[r²SCAN] cubic CoGe (remark: the magnetic order is undecided): net spin moment = 0.0 μB per atom
[r²SCAN+rVV10] Y2CuSb4 [P-4m2], (112) surface: γ_surf = 1.0 J/m2
[r²SCAN+DMFT at 600 K with a fixed double counting, paramagnetic] FeNiPt2 [P4/mmm], double counting: fixed, kelvin: 600: paramagnetic DMFT band gap = 0.0 eV, largest long-lived local moment of the paramagnet along a single axis from dynamical mean-field theory = 2.73 Bohr magnetons, maximum DMFT instantaneous local moment √⟨m_z²⟩ = 2.92 Bohr magnetons
[HSEsol] Sr2ZnP2 [Cmc21], no spin: calculated energy gap = 1.5 eV